{"formula": "polar orthorhombic (Pca21) HfO2 with Ca on 3.12% of the cation sites and compensating vacancies on 1.56% of the O sites", "case": "(111) film at 0% biaxial strain, one quasi-random Hf31CaO63 cell, uniform polarization reversal with oxygen crossing the cation planes, through Pbcm", "xc": "r2SCAN+rVV10", "mean anion displacement relative to the cations [Å]": 0.694, "effective charge per anion over the polarization reversal path [e]": -2.03}
{"formula": "polar Pca2₁ orthorhombic ZrO2", "case": "(001) thin film, -3% biaxial misfit strain, collective polarization reversal with O²⁻ moving across the cation layers, via space group Pbcm", "xc": "r2SCAN+rVV10", "mean anion displacement relative to the cations [Å]": 0.668, "effective charge per anion over the polarization reversal path [e]": -1.93}
{"formula": "Gd- and Ta-codoped o-HfO2 (Pca2₁), Gd at 3.12% and Ta at 3.12% of the cation sublattice", "case": "unstressed, one Hf30GdTaO64 SQS, uniform polarization inversion, SA-type oxygen displacement across the cation planes, Pbcm structure on the path", "xc": "r2SCAN+rVV10", "mean anion displacement relative to the cations [Å]": 0.690, "effective charge per anion over the polarization reversal path [e]": -2.04}
{"formula": "polar orthorhombic ZrO2 (space group 29) with cation-site Mg at 3.12% and compensating O vacancies on 1.56% of the O sublattice", "case": "uniform switching through the tetragonal structure, (111) film, ε_biax = +2%, one quasirandom Zr31MgO63 cell", "xc": "r2SCAN+rVV10", "mean anion displacement relative to the cations [Å]": 0.483, "effective charge per anion over the polarization reversal path [e]": -1.96}
{"formula": "polar orthorhombic (Pca21) ZrO2 with Mn on 6.25% of the cation sites and compensating vacancies on 3.12% of the O sites", "case": "stress-free, one quasi-random Zr30Mn2O62 cell, uniform polarization reversal with oxygen crossing the cation planes, through Pbcm", "xc": "r2SCAN+rVV10", "mean anion displacement relative to the cations [Å]": 0.705, "effective charge per anion over the polarization reversal path [e]": -1.98}
{"formula": "Zn and Zr co-doped wurtzite AlN (25% and 25% of cation sites, respectively)", "case": "no applied stress, one quasirandom Al24Zn12Zr12N48 supercell, single-domain homogeneous reversal by way of the h-BN-type structure", "xc": "r2SCAN+rVV10", "mean anion displacement relative to the cations [Å]": 1.085, "effective charge per anion over the polarization reversal path [e]": -2.95}
{"formula": "polar orthorhombic (Pca21) HfO2 with Ni on 6.25% of the cation sites and compensating vacancies on 3.12% of the O sites", "case": "stress-free, one quasi-random Hf30Ni2O62 cell, uniform polarization reversal through the tetragonal structure", "xc": "r2SCAN+rVV10", "remark": "the tetragonal structure is distorted", "mean anion displacement relative to the cations [Å]": 0.501, "effective charge per anion over the polarization reversal path [e]": -1.96}
{"formula": "polar orthorhombic HfO2 containing Zr on 25% of the cation sites in a planar arrangement, adjacent cation planes normal to the b axis being filled in turn", "case": "zero stress, Hf24Zr8O64 supercell, homogeneous switching with the polar and spacer layers exchanging roles", "xc": "r2SCAN+rVV10", "mean anion displacement relative to the cations [Å]": 0.573, "effective charge per anion over the polarization reversal path [e]": -1.95}
{"formula": "Pca2₁ Hf0.5Zr0.5O2 with 6.25% Ge on the cation sites", "case": "(111) layer under equibiaxial strain of -2%, one Hf15Zr15Ge2O64 special quasi-random cell, domain-wall-free switching with interchange of spacer and polar sublayers", "xc": "r2SCAN+rVV10", "mean anion displacement relative to the cations [Å]": 0.503, "effective charge per anion over the polarization reversal path [e]": -1.94}
{"formula": "Mg and Zr co-doped wurtzite AlN (12.5% and 12.5% of cation sites, respectively)", "case": "no applied stress, one quasirandom Al36Mg6Zr6N48 supercell, single-domain homogeneous reversal by way of the h-BN-type structure", "xc": "r2SCAN+rVV10", "mean anion displacement relative to the cations [Å]": 1.097, "effective charge per anion over the polarization reversal path [e]": -2.99}
{"formula": "polar orthorhombic (Pca21) HfO2 with Ce on 6.25% of the cation sites", "case": "stress-free, one quasi-random Hf30Ce2O64 cell, uniform polarization reversal through the tetragonal structure", "xc": "r2SCAN+rVV10", "mean anion displacement relative to the cations [Å]": 0.560, "effective charge per anion over the polarization reversal path [e]": -1.94}
{"formula": "polar orthorhombic Hf0.5Zr0.5O2 (space group 29) with cation-site B at 6.25% and compensating O vacancies on 1.56% of the O sublattice", "case": "zero pressure, single Hf15Zr15B2O63 SQS realization, uniform (no nucleation or domain walls) switching through the tetragonal phase", "xc": "r2SCAN+rVV10", "remark": "the tetragonal structure is distorted", "mean anion displacement relative to the cations [Å]": 0.495, "effective charge per anion over the polarization reversal path [e]": -1.97}
{"formula": "polar orthorhombic (Pca21) ZrO2 with Y on 12.5% of the cation sites and Ta on 12.5% of the cation sites", "case": "stress-free, one quasi-random Zr24Y4Ta4O64 cell, uniform polarization reversal with oxygen crossing the cation planes, through Pbcm", "xc": "r2SCAN+rVV10", "mean anion displacement relative to the cations [Å]": 0.710, "effective charge per anion over the polarization reversal path [e]": -2.02}
{"formula": "polar orthorhombic Hf0.5Zr0.5O2 (space group 29) with cation-site Lu at 6.25% and compensating O vacancies on 1.56% of the O sublattice", "case": "fully relaxed at zero stress, one Hf15Zr15Lu2O63 special quasirandom structure, uniform switching path that exchanges the polar and spacer layers", "xc": "r2SCAN+rVV10", "mean anion displacement relative to the cations [Å]": 0.537, "effective charge per anion over the polarization reversal path [e]": -1.96}
{"formula": "polar orthorhombic ZrO2 (space group 29) with cation-site Sc at 6.25% and compensating O vacancies on 1.56% of the O sublattice", "case": "(001) film with ε_xx = ε_yy = +1% in the film plane, one Zr30Sc2O63 SQS supercell, homogeneous reversal via space group Pbcm, O atoms traversing the cation planes", "xc": "r2SCAN+rVV10", "mean anion displacement relative to the cations [Å]": 0.721, "effective charge per anion over the polarization reversal path [e]": -2.04}
{"formula": "Pca2₁ HfO2 with 6.25% Ti on the cation sites", "case": "(001) film with ε_xx = ε_yy = -2% in the film plane, one Hf30Ti2O64 SQS supercell, homogeneous reversal via space group Pbcm, O atoms traversing the cation planes", "xc": "r2SCAN+rVV10", "mean anion displacement relative to the cations [Å]": 0.669, "effective charge per anion over the polarization reversal path [e]": -1.98}
{"formula": "wurtzite GaN with Mg on 16.7% of the cation sites and Si on 16.7% of the cation sites", "case": "stress-free, one quasi-random Ga32Mg8Si8N48 cell, uniform polarization reversal through the layered hexagonal structure", "xc": "r2SCAN+rVV10", "mean anion displacement relative to the cations [Å]": 1.250, "effective charge per anion over the polarization reversal path [e]": -2.99}
{"formula": "wurtzite ZnO with Cd on 4.17% of the cation sites", "case": "stress-free, one quasi-random Zn46Cd2O48 cell, uniform polarization reversal through the layered hexagonal structure", "xc": "r2SCAN+rVV10", "mean anion displacement relative to the cations [Å]": 1.254, "effective charge per anion over the polarization reversal path [e]": -2.00}
{"formula": "Pca2₁ ZrO2 with 6.25% Ce on the cation sites", "case": "(111) layer under equibiaxial strain of -1%, one Zr30Ce2O64 special quasi-random cell, domain-wall-free switching with interchange of spacer and polar sublayers", "xc": "r2SCAN+rVV10", "mean anion displacement relative to the cations [Å]": 0.567, "effective charge per anion over the polarization reversal path [e]": -1.97}
{"formula": "polar orthorhombic HfO2 (space group 29) with cation-site Fe at 12.5% and compensating O vacancies on 3.12% of the O sublattice", "case": "fully relaxed at zero stress, one Hf28Fe4O62 special quasirandom structure, uniform switching path that exchanges the polar and spacer layers", "xc": "r2SCAN+rVV10", "remark": "an electronic state is unsure", "mean anion displacement relative to the cations [Å]": 0.500, "effective charge per anion over the polarization reversal path [e]": -1.93}
{"formula": "polar Pca2₁ orthorhombic Hf0.5Zr0.5O2", "case": "uniform switching through the tetragonal structure, (001) film, ε_biax = +1%, one quasirandom Hf16Zr16O64 cell", "xc": "r2SCAN+rVV10", "mean anion displacement relative to the cations [Å]": 0.555, "effective charge per anion over the polarization reversal path [e]": -1.92}
{"formula": "polar orthorhombic Hf0.5Zr0.5O2 (space group 29) with cation-site Er at 12.5% and compensating O vacancies on 3.12% of the O sublattice", "case": "unstressed, one Hf14Zr14Er4O62 SQS, uniform polarization inversion, SA-type oxygen displacement across the cation planes, Pbcm structure on the path", "xc": "r2SCAN+rVV10", "mean anion displacement relative to the cations [Å]": 0.772, "effective charge per anion over the polarization reversal path [e]": -2.01}
{"formula": "layer-ordered yttrium-substituted ZrO2 in the polar oIII phase (Pca2_1, 12.5 cat.% dopant filling consecutive cation planes in turn normal to a, compensated by V_O on 3.12% of the O sublattice)", "case": "Zr28Y4O62 cell at zero stress, coherent polarization reversal along the Pbcm pathway, O ions moving across the cation planes", "xc": "r2SCAN+rVV10", "remark": "the polar phase is strongly distorted; includes an atom's hop to another site", "mean anion displacement relative to the cations [Å]": 0.755, "effective charge per anion over the polarization reversal path [e]": -2.00}
{"formula": "polar orthorhombic HfO2 (space group 29) with cation-site Sr at 3.12% and compensating O vacancies on 1.56% of the O sublattice", "case": "zero pressure, single Hf31SrO63 SQS realization, uniform (no nucleation or domain walls) switching through the tetragonal phase", "xc": "r2SCAN+rVV10", "mean anion displacement relative to the cations [Å]": 0.535, "effective charge per anion over the polarization reversal path [e]": -1.95}
{"formula": "polar orthorhombic ZrO2 (space group 29) with cation-site Yb at 6.25% and compensating O vacancies on 1.56% of the O sublattice", "case": "unstressed, one Zr30Yb2O63 SQS, uniform polarization inversion, SA-type oxygen displacement across the cation planes, Pbcm structure on the path", "xc": "r2SCAN+rVV10", "mean anion displacement relative to the cations [Å]": 0.717, "effective charge per anion over the polarization reversal path [e]": -2.01}
{"formula": "polar orthorhombic (Pca21) ZrO2 with Ti on 6.25% of the cation sites", "case": "(001) film at +3% biaxial strain, one quasi-random Zr30Ti2O64 cell, uniform polarization reversal with the polar and spacer layers swapping roles", "xc": "r2SCAN+rVV10", "mean anion displacement relative to the cations [Å]": 0.420, "effective charge per anion over the polarization reversal path [e]": -1.83}
{"formula": "orthorhombic Pca2_1 ZrO2:La (6.25% of cation sites) with compensating vacancies on 1.56% and additional uncompensated vacancies on 1.56% of the O sites", "case": "fully relaxed at zero stress, one Zr30La2O62 special quasirandom structure, uniform switching path that exchanges the polar and spacer layers", "xc": "r2SCAN+rVV10", "mean anion displacement relative to the cations [Å]": 0.508, "effective charge per anion over the polarization reversal path [e]": -2.00}
{"formula": "polar orthorhombic Hf0.5Zr0.5O2 (space group 29) with cation-site Ga at 6.25% and compensating O vacancies on 1.56% of the O sublattice", "case": "(111) layer under equibiaxial strain of +2%, one Hf15Zr15Ga2O63 special quasi-random cell, domain-wall-free switching with interchange of spacer and polar sublayers", "xc": "r2SCAN+rVV10", "mean anion displacement relative to the cations [Å]": 0.402, "effective charge per anion over the polarization reversal path [e]": -1.96}
{"formula": "polar orthorhombic ZrO2 (space group 29) with cation-site Sr at 3.12% and compensating O vacancies on 1.56% of the O sublattice", "case": "(001) layer under equibiaxial strain of 0%, one Zr31SrO63 special quasi-random cell, domain-wall-free switching with interchange of spacer and polar sublayers", "xc": "r2SCAN+rVV10", "mean anion displacement relative to the cations [Å]": 0.536, "effective charge per anion over the polarization reversal path [e]": -1.97}
{"formula": "Pca2₁ HfO2 with 6.25% Ce on the cation sites", "case": "(111) layer under equibiaxial strain of +2%, one Hf30Ce2O64 special quasi-random cell, domain-wall-free switching with interchange of spacer and polar sublayers", "xc": "r2SCAN+rVV10", "mean anion displacement relative to the cations [Å]": 0.521, "effective charge per anion over the polarization reversal path [e]": -1.93}
{"formula": "polar orthorhombic (Pca21) Hf0.5Zr0.5O2 with Ce on 6.25% of the cation sites", "case": "(001) film at -2% biaxial strain, one quasi-random Hf15Zr15Ce2O64 cell, uniform polarization reversal with the polar and spacer layers swapping roles", "xc": "r2SCAN+rVV10", "mean anion displacement relative to the cations [Å]": 0.586, "effective charge per anion over the polarization reversal path [e]": -2.02}
{"formula": "Pca2_1 HfO2:(Y,Sc) with 3.12% Y and 3.12% Sc on the cation sublattice and 1.56% charge-compensating V_O on the O sublattice", "case": "fully relaxed at zero stress, one Hf30YScO63 special quasirandom structure, uniform switching path that exchanges the polar and spacer layers", "xc": "r2SCAN+rVV10", "mean anion displacement relative to the cations [Å]": 0.550, "effective charge per anion over the polarization reversal path [e]": -1.94}